Simulation summary

* gas-phase reaction Co(EtCp)2 → Co(EtCp) + EtCp: a collision-limit estimate on ωB97M-V//PBE0-D3(BJ) (remark: not checked against measurements; a ground state's spin is unsure) upper bound on log10(k∞/s⁻¹) at 200 °C -17.5, upper bound on log10(k∞/s⁻¹) at 300 °C -10.7, upper bound on log10(k∞/s⁻¹) at 400 °C -6.0
* BN in #216, Zr_B, q = +1: r2SCAN d(Zr–N) for the 4 closest N atoms 1.91 Å, longitudinal force constant ΦL(Zr–N) for the 4 N atoms nearest to Zr 28.3 eV/Å²
* formation of Ru* and F* from RuF* on the Ru(0001) surface with Si preadsorbed at an areal density of 15.7 nm⁻², slab area 1.02 × 10⁻¹⁴ cm² per cell: harmonic transition-state theory on RPBE//rev-vdW-DF2 (remark: the barrier may be too high, as the path starts above the reactants' lowest state; the saddle has no imaginary mode on a rigid slab; the layer is metastable; an earlier saddle may be higher) log₁₀ of the forward rate constant kf (s⁻¹) at 200 °C 5.3, log₁₀ of the forward rate constant kf (s⁻¹) at 300 °C 6.5, log₁₀ of the forward rate constant kf (s⁻¹) at 400 °C 7.4, common logarithm of the rate constant of the back reaction in s⁻¹ per site, at 300 °C and unit coverages 7.8
* gas-phase ion-pair dissociation e⁻ + GaH2(NiPr2) → GaH(NiPr2)⁺ + H⁻ + e⁻: B2GP-PLYP-D3(BJ)//ωB97X-D3(BJ) (remark: not checked against measurements) thermochemical onset at 0 K 8.72 eV
* clean (100)-oriented TiN surface, tricarbonyl(trimethylenemethane)ruthenium adsorbed on a full inhibitor layer of CF3COOH (bound by CF3COOH → C2O2F3* + ½ H2; 5.6 per nm²), less one molecule per cell,, 10 Pa gas pressure, 1.78 nm² cell: transition-state theory on rev-vdW-DF2//r2SCAN+rVV10 (remark: not checked against measurements; its electronic state is in doubt; with estimated vibrations) log10 θeq of the intact molecule at 250 °C, neglecting reactions -9.8
* the reaction PCH3* → CH3* + P* on Al-terminated θ-CuAl2(001): r2SCAN+rVV10//rev-vdW-DF2 (remark: the same calculation in rev-vdW-DF2 missed its lab check) activation energy from the adsorbed reactant 1.25 eV
* an adatom of Sb on free-standing monolayer GaS: r2SCAN+rVV10+SOC (remark: such values missed their lab check) acceptor ionization energy (0/-1) 2.85 eV, acceptor level (0/-1) below Ec -0.05 eV, ε(0/-1) − E_vac -3.64 eV
* Bi-substituted m-phase ZrO2 (P21/c) with a Bi cation fraction of 12.5% and a compensating O-vacancy fraction of 3.12%, unstressed, disorder represented by a single Zr28Bi4O62 quasirandom cell: r2SCAN+rVV10 (remark: the monoclinic phase is strongly distorted) unit-cell angle β 98.6 deg, cell volume normalized per cation site 36.37 Å³
* BaSnO3 perovskite, pseudomorphic (001) layer, in-plane strain εxx = εyy = -2%, I4/mcm, pseudocubic axes b ≥ a, one domain, constant-strain conditions at 0 K: r2SCAN+rVV10 with PBEsol's Born charges and ε∞ (remark: not checked against measurements) large-signal εr (E ⊥ film plane, ±1 MV/cm) 20.6, out-of-plane induced polarization at 1 MV/cm 1.74 μC cm⁻², electrostatic energy density stored at 1 MV/cm along the film normal 0.87 J/cm³
* H-covered 4H-SiC(0001) with bilayer steps, apart from the reacting sites, reaction C3H8(g) → CH(CH3)2* + H* (dissociative adsorption; CH(CH3)2 goes to the Si atom and H to the C atom) at an atom of a step's edge and the lower terrace's nearest (bare C and bare Si), slab model with a 2.62 nm² lateral cell: r2SCAN+rVV10 ΔZPE‡ (transition state minus adsorbed state) -0.17 eV, difference in zero-point energy between the transition state and the separated reactants -0.18 eV, zero-point energy correction to the adsorption energy before reaction -0.01 eV, zero-point energy correction to the reaction energy from the separated reactants to the product -0.01 eV
* YPdPb in #189, after r2SCAN structural relaxation: r2SCAN+SOC ballistic conductance per unit area across the (0001) plane 0.428 ×10¹⁵ S/m², ballistic conductance per unit area across the (10-10) plane 0.158 ×10¹⁵ S/m², ballistic conductance per unit area across the (11-20) plane 0.155 ×10¹⁵ S/m², ballistic conductance per unit area across the (10-11) plane 0.379 ×10¹⁵ S/m²
* pair of neutral Ar and Lu atoms in vacuum, ΔE = E_pair − ΣE_atom, lowest electronic state identified: scalar-relativistic CCSD(T) (remark: not checked against measurements) interatomic potential at 2.8 Å 0.360 eV
* MoO2Cl on Mo(111): RPBE//rev-vdW-DF2 (remark: the same calculation in rev-vdW-DF2 missed its lab check on binding energies) harmonic-oscillator adsorption free energy at 10 Pa, 200 °C -3.81 eV, harmonic-oscillator adsorption free energy at 10 Pa, 300 °C -3.50 eV, harmonic-oscillator adsorption free energy at 10 Pa, 400 °C -3.19 eV
* the aqueous cleavage of the As-O bond of As(OH)2-OAs(OH)2 (a cluster model of the native oxide of a III-V compound of As) by HCl, 3 further explicit waters, etchant at 1 mol/L, its parts already together, direct path with no adduct: r2SCAN-D4/SMD//B3LYP-D4 (remark: this method missed its lab check) activation free energy at 25 °C (largest rise from the reactants or any earlier minimum) 41.8 kJ/mol, log₁₀(k_TST/s⁻¹) per bond (25 °C, [preassociated etchant] = 1 M) 5.5
* Cu(111) (clean surface), tetrakis(dimethylamido)hafnium adsorbed on a full inhibitor layer of acetylacetone (enol) (bound by Hacac → C5H7O2* + ½ H2; 2.7 per nm²), less one molecule per cell,, 1.48 nm² of surface per supercell: rev-vdW-DF2//r2SCAN+rVV10 (remark: not checked against measurements; the inhibitors move aside, over an unknown barrier) E_ads of the molecule (negative = bound) -0.79 eV
* [VO(O2)(OH)2]⁻ = [VO2(O2)(OH)]²⁻ + H⁺ (aqueous), ligand, in any protonation state: peroxide: r2SCAN-D4/SMD//B3LYP-D4 with 12 explicit outer waters (remark: the same calculation in ωB97M-V/SMD missed its lab check; the method's mean absolute error on like measurements is 2.6 log units) pK_a at 25 °C 4.7
* tellurium-doped InAs (F-43m) with a dopant concentration of 6.6×10²⁰ atoms/cm³ (3.7% of the arsenic replaced), neutral dopants in a periodic supercell, lattice constants fixed at the undoped r2SCAN+rVV10 values, without SOC: HSE06 on r2SCAN geometries (remark: not checked against measurements) Fermi velocity relative to that of the undoped band, corrected for supercell zone folding 1, retained spectral weight (unfolded band, Fermi surface) 99 %, contribution of tellurium orbitals to the band on the Fermi surface (FS) 1.8 %, host band weight on the substitution site before doping (at the Fermi surface) 1.5 %
* a-In–Ga–Zn–O with cation ratio In:Ga:Zn = 1:4:1, O atom (bonded to 1 In and 2 Ga at 1.86 to 2.23 Å), quenched sample no. 1, free of defects: HSE06 on r2SCAN geometries (remark: such values missed their lab check; a learned potential made the glass; the sign means little, as η is near 1) NQCC C_Q for ¹⁷O 2.30 MHz
* amorphous In-Ga mixed oxide with a molar In-to-Ga ratio of 1:1, O atom (neighbours In at 2.11 Å (which has 5 O), In at 2.14 Å (6 O), In at 2.19 Å (5 O), In at 2.55 Å (5 O); 3.18 Å from the defect) at an O vacancy holding one H (charge +1; as H on metal; the missing O was bonded to 3 In; nearest metals In at 2.0 Å, In at 2.2 Å, In at 2.5 Å, Ga at 3.4 Å and In at 3.4 Å): r2SCAN (remark: not checked against measurements; a learned potential made the glass; without the cell's charged background, about 0.2 eV higher per unit of positive charge; with the core hole its sign may differ) initial-state oxygen 1s core-electron binding energy minus its mean value in the film without defects 0.36 eV, O 1s BE shift (initial state only, same atom, defective minus pristine) 0.50 eV
* m-HfO2, Se_O, at the O site with 3 Hf neighbors (average distance 2.08 Å), spin moment 0 μB in the +4 charge state and 1 μB in the +3 charge state, with the +4 charge state in a metastable structure: r2SCAN (remark: it has rearranged away from the named sites; one charge is never the lowest (negative U); such energies were too low in their lab check) classical (Franck-Condon) emission energy for radiative electron capture at charge +4 1.87 eV
* an isolated pair of neutral Ne and Ir atoms, lowest electronic state found: scalar-relativistic r2SCAN energy gap between the two lowest electronic configurations found at 0.8 Å 0.63 eV, energy gap between the two lowest electronic configurations found at 0.9 Å 0.75 eV, energy gap between the two lowest electronic configurations found at 1.3 Å 0.84 eV, energy gap between the two lowest electronic configurations found at 1.4 Å 0.20 eV, energy gap between the two lowest electronic configurations found at 1.5 Å 0.22 eV, energy gap between the two lowest electronic configurations found at 1.6 Å 0.45 eV
* zinc blende GaN with Nd on 4.17% of the cation sites, stress-free, one quasi-random Ga46Nd2N48 cell: r2SCAN+rVV10 effective coordination number around Ga 4.0, mean Ga bond length 1.950 Å, effective coordination number around Nd 4.0, mean Nd bond length 2.265 Å, effective coordination number around N 3.9, mean N bond length 1.953 Å
* gas-phase reaction NbF5(thf) → NbF5 + THF, thf: tetrahydrofuran: ωB97M(2)//PBE0-D3(BJ) (remark: not checked against measurements) enthalpy of bond dissociation at 298 K 114.9 kJ/mol
* the reaction CH3C(CH)C(CH2)CH3* → CH3C(C)C(CH2)CH3* + H* on Ru/Si-terminated CsCl-type RuSi(110): harmonic transition-state theory on optB88-vdW//rev-vdW-DF2 (remark: the same calculation in rev-vdW-DF2 missed its lab check on barriers) log₁₀ of the forward rate constant kf (s⁻¹) at 200 °C 8.8, log₁₀ of the forward rate constant kf (s⁻¹) at 300 °C 9.8, log₁₀ of the forward rate constant kf (s⁻¹) at 400 °C 10.5, common logarithm of the rate constant of the back reaction in s⁻¹ per site, at 300 °C and unit coverages 9.4
* low quartz (SiO2), Pt_i, charge +2, atom: O with 2 Si at 1.69 Å and 1 Pt at 2.00 Å, 2.0 Å from the defect: r2SCAN net Bader charge on O in the ground state -1.43 e, defect-induced change in the Bader charge on oxygen 0.19 e
* InGaZnO4 in #10, Co_Ga, Ga and Zn ordered in rows, charge +1, spin 3/2, about Cs symmetry, nucleus: In with 6 O at 2.15 to 2.31 Å, 3.68 Å from the atom with the most spin: DD-PBE0 on HSE06 geometries (remark: the ground state is unsure) NQCC of ¹¹⁵In 228 MHz, ∫(ρ↑ − ρ↓) dV over the atom's Voronoi cell 0.001 electrons
* CH2CHC adsorbed on δ-Ni2Si(100) (b < a < c setting) with Ni termination: rev-vdW-DF2 (remark: this method missed its lab check) E_f (vs. CH4(g), H2(g)) 3.31 eV
* NiAl in Pm-3m, step along [011] on the Al-ended (100) surface, unreconstructed, one layer high, from the vicinal (2 -1 1) surface with terraces 4.0 Å wide, second lowest-energy edge termination in PBEsol at midway chemical potentials, whose least coordinated atom is Ni with 8 neighbours, with 1 fewer Al atom per period than the crystal and its terraces would have, for the Al atom with 12 neighbours within 2.98 Å: PBEsol outward displacement from the bulk position normal to the vicinal surface 0.11 Å, mean bond strain with respect to the bulk crystal 0.3 %
* surface-bound SiF on the (111) facet of rhodium, slab area 1.01 × 10⁻¹⁴ cm² per cell: r2SCAN+rVV10//rev-vdW-DF2 (remark: the surface itself rearranges; at best metastable in rev-vdW-DF2; the slab's lower magnetic state isn't used) E_f/adsorbate (mean) at 15.9 per nm², gas references HF, SiH4 and H2 -2.04 eV
* zinc-blende BP in F-43m, Cl on P's site: HSE06 (remark: unreliable, as a larger cell changes the relaxation energy greatly) average phonon energy for electron capture in charge state +2 56 meV
* isolated slab with 6 metal-atom layers built from bulk ferroelectric Pca21 Hf0.5Zr0.5O2 in the (001) orientation, polar c axis, alternating Hf and Zr planes, relaxed in-plane lattice parameters, as-cut areas used, clean surfaces labeled by the as-cut polarization: r2SCAN+rVV10 (remark: not checked against measurements) parent-crystal ΔE vs. bulk monoclinic (P21/c) 39.3 meV per cation
* c-Si, Zn_i, charge +1, spin 1/2, about Td symmetry, nucleus: Si with 4 Si at 2.35 to 2.36 Å, 4.72 Å from the atom with the most spin, mean of 4 alike: HSE06 (remark: probably depends on the cell's size; the isotropic part lacks core polarization) isotropic hyperfine constant a(²⁹Si) -14.4 MHz, A_dip(²⁹Si) (A∥ = A_iso + 2A_dip) -0.25 MHz